Calculated properties

We ran DFT (LDA) on YIn₃ (Pm3̄m) (on the lattice of YTl3) (remark: doubtful) and found that its mean Fermi velocity is 6.638 10⁵ m/s.
We ran DFT-PBE on Cu2TlTe2 (I4/mmm) (+1% biaxial strain in the (001) plane, other dimensions held) and found that its mean distance to the nearest neighbour is 2.845 Å, its shortest distance from Te to its first shell of neighbours is 2.645 Å and its longest distance from Te to its first shell of neighbours is 2.645 Å.
When Cs₄PdNiSb₄ (C2/m) is calculated with LAK, the theoretical smallest direct gap is 0.752 eV.
When PbSrHf2O6 (Pmm2) is calculated with DFT (r2SCAN), the energy of formation is -3.19 eV/atom.
We ran DFT-PBEsol on InB₂AlP₄ (Amm2) and found that its hole mass (harmonic mean over directions) is 0.262 m_e.
We ran DFT-PBE on an atomically thin sheet of TaSnS₄ (+2.4% biaxial strain in its plane) and found that its work function is 5.70 eV.
We ran DFT-PBEsol on Sn₄SSe₂Te (Pmm2) and found that its volume is 26.8 Å³/atom.
When Bi-IV (+0.8% biaxial strain in the (001) plane) is calculated with DFT-PBEsol, the theoretical band gap is 0.00 eV. When Bi (phase not stated) is measured, the band gap is 0.8 eV (monolayer, planar honeycomb bonded to SiC(0001), topologically nontrivial gap).